| Crystal | Symmetry | Case | Method | Result |
|---|---|---|---|---|
| tetragonal Ta₇CrAu₄ | I4mm, No. 107 | - | HISS | DOS near EF (about ±0.4 eV) 0.356 states/eV per atom |
| rhombohedral SrAsH | R3m, No. 160 | (0001) biaxial strain, ε = -1.5% | PBEsol+D3 | average electron effective mass 0.33 mₑ |